the gas-phase dissociative electron attachment e⁻ + As(NEt2)2(OH) → As(NEt2)(OH) + NEt2⁻ by ωB97M-V//ωB97X-D3(BJ) (remark: not checked against measurements) => thermodynamic threshold energy at 0 K 1.86 eV
magnesium oxide, substitutional Fe on the Mg site, charge +2, spin 2, about D4h symmetry, nucleus: Mg with 6 O at 2.06 to 2.14 Å, 3.01 Å from the atom with the most spin, mean of 4 alike by r2SCAN on HSE06 geometries (remark: the isotropic part lacks core polarization) => isotropic part of the ²⁵Mg hyperfine tensor -0.35 MHz, b(²⁵Mg) = (A∥ − a)/2 -0.19 MHz
protonolysis reaction HfCl3F(g) + HCl(g) → HfCl4(g) + HF(g) by ωB97M-V//ωB97X-D3(BJ) => Eckart κ(T) for the highest transition state at T = 100 °C 1.1, Eckart κ(T) for the highest transition state at T = 200 °C 1, Eckart κ(T) for the highest transition state at T = 300 °C 1, Eckart κ(T) for the highest transition state at T = 400 °C 1
H–Si(100)(2×1) with one Si–H bond per dimer atom, band of the symmetric N-C stretch of CH2 bonded to C and N (mixed with the C-C stretch of CH3 bonded to C; rock of CH3 bonded to C; the higher in wavenumber of 2 such; one mode per cell) at the reacting site after the step Si-H* + Hf(NEt2)4 → Si-Hf(NEt2)3* + HNEt2, cell covering 1.2 square nanometres by rev-vdW-DF2 (remark: the product may have lower forms) => avg. bond length (stretching bonds) 1.466 Å
amorphous In-Zn mixed oxide with a molar In-to-Zn ratio of 1:2, O atom (neighbours Zn at 1.97 Å (which has 4 O), Zn at 1.98 Å (4 O), In at 2.10 Å (6 O), In at 2.27 Å (6 O)), no defects, quench #5, broadening = 1 eV, energy calibrated to expt. ZnO peak by r2SCAN with half a core hole (remark: such values missed their lab check; a learned potential made the glass) => leading-edge position of the O K-edge XAS at σ_abs = 0.25 Mb 531.93 eV, O K-edge XAS centroid (528–548 eV) 538.65 eV, E_peak (O K-edge XAS, peak 1 of 2) 533.5 eV, energy of the 2nd of 2 maxima in the oxygen K-edge X-ray absorption spectrum 538.3 eV
zinc-blende SiGe, substitutional Fe on the Si site, an ordered alloy, charge -1, spin 5/2, about Td symmetry, nucleus: Ge with 4 Si at 2.39 to 2.40 Å, 6.06 Å from the atom with the most spin, mean of 12 alike by DD-PBE0 on HSE06 geometries (remark: the ground state is unsure; the isotropic part lacks core polarization) => isotropic hyperfine coupling A_iso of the ⁷³Ge nucleus -1.35 MHz, anisotropic ⁷³Ge hyperfine coupling constant b (A∥ = a + 2b) -0.23 MHz
thermal ALD of CuAl2 on Al/Cu-terminated θ-CuAl2(101) from Cu(P(CH3)3)(acac), then Al(CH3)2Cl, then H2, doses: 10 Pa for 2 s then 100 Pa for 10 s then 100 Pa for 10 s, with 5 s purges, acac: acetylacetonate by a mean-field microkinetic model on rev-vdW-DF2 (worse than guessing on published processes) (remark: this model missed its lab check; growth from the precursor alone may be false; the precursor already loosens a ligand as it lands; the model has no sink for the precursor's carbon, so any that stays limits growth; saturation is unsure, as dense layers rebuild the surface; no growth of CuAl2, with solid C favoured; that may be false, as this functional puts deposition too far uphill) => net areal density of Al atoms added per cycle at 200 °C 0.00 atoms/nm², net areal density of Cu atoms added per cycle at 200 °C 0.00 atoms/nm²
bare a-Al2O3, N atom (bonded to H and 2 C, and to Al of the surface) of intact adsorbed HNMe2, surface concentration Γ = 0.90 nm⁻² by HSE06 ΔSCF on r2SCAN+rVV10 geometries (remark: not checked against measurements; one small patch, and a learned potential made the glass) => N 1s XPS binding-energy shift relative to N bonded to H and 2 C in HNMe2 vapour 2.01 eV
Rh(cyclo[CCHCHCHCH])(CO)2 adsorbed on Rh(100) by optB88-vdW//rev-vdW-DF2 (remark: the same calculation in rev-vdW-DF2 missed its lab check; an adsorbate's ring lies on the surface, and has nearly left its metal) => energy of formation from Rh(s), CH4(g), H2O(g) and H2(g) 5.91 eV
gallium nitride, substitutional P on the N site adjacent to a N vacancy, N↑ − N↓ equivalent to 0 μB at q = +3 and 1 μB at q = +2 by HISS (remark: one charge is never the lowest (negative U); such values missed their lab check) => emission bandwidth at 0 K for electron capture by a center of charge +3 0.40 eV
amorphous In-Zn oxide (In:Zn = 2:1), O atom (bonded to 3 In at 2.08 to 2.13 Å), defect-free, quenched sample 8 by HSE06 on r2SCAN geometries (remark: such values missed their lab check; a learned potential made the glass) => ¹⁷O QCC (C_Q) 3.80 MHz
HZO (No. 7), substitutional Mg on the Hf site adjacent to substitutional Y on the Zr site, ordered alloy, ground-state structure in each charge state by DD-r2SCAN (remark: the pair may not be bound; not checked against measurements) => relaxation volume of the defect with charge -3, electron chemical potential at the VBM 9.9 Å3, defect relaxation volume in charge state -3 at E_F = E_CBM 3.4 Å3, rate of change of the formation energy with equibiaxial tensile strain in (001), charge -3, Fermi level at the top of the valence band -155 meV/%, linear coefficient of E_f(ε) for uniaxial stress in the [100] direction, ε > 0 in tension, charge state -3, ε_F at the VBM 23 meV/%
β-gallium(III) oxide, substitutional Se on the O site, O site, CN = 3 (Ga), d_avg = 1.91 Å, M = 1 μB (q = +3), 0 μB (q = +2) by DD-r2SCAN (remark: one charge is never the lowest (negative U); such values missed their lab check) => emission bandwidth at 0 K for electron capture by a center of charge +3 0.54 eV
AlN(0001) with 75% F coverage relative to the top-layer Al sites, C atom (bonded to 2 H, O and C) of intact adsorbed EtOH, surface concentration Γ = 1.00 nm⁻² by r2SCAN+rVV10 (remark: the slab has an unscreened polarization field; a bond of the surface opens) => distance from C to its nearest bonded H neighbour 1.08 Å, largest bonded C–H distance 1.09 Å, bonded C–O distance 1.48 Å, d(C–C) 1.50 Å, vertical position with respect to the top non-H surface atom prior to adsorption 1.4 Å
gaseous InH3(PMe3), name: trihydrido(trimethylphosphine)indium by binary-encounter-Bethe (BEB) theory on G0W0 levels//ωB97X-D3(BJ) (remark: not checked against measurements) => total electron-impact ionization cross section Q_ion(10 eV) 0.291 Å², total electron-impact ionization cross section Q_ion(12 eV) 1.47 Å², total electron-impact ionization cross section Q_ion(15 eV) 3.49 Å², total electron-impact ionization cross section Q_ion(20 eV) 7.79 Å², total electron-impact ionization cross section Q_ion(30 eV) 13.8 Å², total electron-impact ionization cross section Q_ion(50 eV) 18.3 Å²
a-InGaZnO4 at a low density of 5.24 g/cm³, O atom (neighbours Ga at 1.88 Å (which has 4 O), Zn at 1.95 Å (4 O), In at 2.13 Å (6 O), Zn at 2.16 Å (4 O)), no defects, quench #7, broadening = 1 eV, energy calibrated to expt. ZnO peak by r2SCAN with half a core hole (remark: such values missed their lab check; a learned potential made the glass) => leading-edge position of the O K-edge XAS at σ_abs = 0.25 Mb 532.03 eV, O K-edge XAS centroid (528–548 eV) 539.09 eV, photon energy at the only peak of the oxygen K-edge X-ray absorption spectrum 538.3 eV
clean Cu2O(111), etch step COF2(g) → COF (on 1 Cu and 1 O) + F (on 2 Cu), with the surface's Cu-Cu formed, and Cu-Cu, Cu-Cu, Cu-O and Cu-O parted (COF2 breaking its C-F bond), simulation cell with a 1.24 nm² cross-section parallel to the surface by HSE06-D3(BJ)//r2SCAN+rVV10 (remark: not checked against measurements; the path starts from an adduct; the reference surface relaxed to a lower form; the saddle covers only a later part of the step; the saddle covers only part of the step; the surface is metastable, as it has a lower form) => reverse activation barrier, E_a,rev 0.68 eV
amorphous In-Ga oxide (In:Ga = 1:5), O atom (bonded to 4 Ga at 1.93 to 2.17 Å), defect-free, quenched sample 8 by HSE06 on r2SCAN geometries (remark: such values missed their lab check; a learned potential made the glass) => ¹⁷O QCC (C_Q) -2.91 MHz
gaseous CI, name: iodomethylidyne radical by G0W0@ωB97X-D3(BJ)//ωB97X-D3(BJ) (remark: not checked against measurements) => binding energy of occupied level 7, counted from the highest, with levels of like energy grouped 17.3 eV, binding energy of occupied level 8, counted from the highest, with levels of like energy grouped 18.3 eV, binding energy of occupied level 9, counted from the highest, with levels of like energy grouped 23.3 eV, binding energy of occupied level 10, counted from the highest, with levels of like energy grouped 23.7 eV
Si-terminated TaSi2(10-12) with one Ta atom 1.2 Å below the surface replaced by Rh by BEEF-vdW on rescaled rev-vdW-DF2 geometries (remark: the same calculation in rev-vdW-DF2 missed its lab check on pure metals) => substitutional energy of Rh at the Ta site (μ_Rh and μ_Ta from the pure solids) -0.13 eV, E_seg (vs. equivalent site 4.2 Å deep, negative when this site is preferred) -1.04 eV
glassy Na2Si2O5, reaction Na-O + HF → Na-F + H-O of one molecule with one Na-O bond, at one 2.24 Å bond picked as typical, with the attacked Na bonded to 5 O, and the leaving O to 1 Si and 4 Na at angles of 96°, 99°, 101° and 170° to the bond, before the molecule comes by r2SCAN+rVV10 (remark: a learned potential made the glass) => q_Bader(attacked Na) 0.88 e, net atomic charge of the leaving O from Bader analysis -1.62 e
gaseous Ge(MeCp)2, name: bis(methylcyclopentadienyl)germanium by B2GP-PLYP-D3(BJ)//ωB97X-D3(BJ) (remark: not checked against measurements) => VIE 7.58 eV, adiabatic ionization energy (rearranged cation) 6.98 eV, adiabatic electron affinity (rearranged anion) 0.21 eV, E(neutral) − E(anion) at the rearranged anion geometry 1.30 eV
amorphous In-Zn mixed oxide with a molar In-to-Zn ratio of 5:1, O atom (bonded to 5 In; to 4 In without the defect; 3.92 Å from the defect) at interstitial H (charge -1; as a hydroxyl; nearest metals In at 2.6 Å, In at 2.6 Å, In at 2.7 Å, Zn at 2.9 Å and In at 2.9 Å) by LAK on r2SCAN geometries (remark: such values missed their lab check; a learned potential made the glass; it may ionize in a larger cell; metals trap two of the electrons, and in HSE06 such forms are almost never as stable as charge +1; includes a lasting rearrangement of the glass) => ¹⁷O QCC (C_Q) 2.21 MHz
CH3NC(CH3)NCH2 on the Al-terminated (10-11) surface of Ni2Al3 by RPBE//rev-vdW-DF2 (remark: the same calculation in rev-vdW-DF2 missed its lab check) => adsorption energy E_ads (negative = bound) -2.93 eV, formation energy w.r.t. CH4(g) + NH3(g) + H2(g) 3.85 eV